Calculated properties

LaCu₂Si₂ (I4/mmm, #139) by r2SCAN + spin-orbit coupling (remark: not checked against measurements) -> squared Drude plasma energy (along a) 24.7 eV², squared Drude plasma energy (along c) 26.0 eV²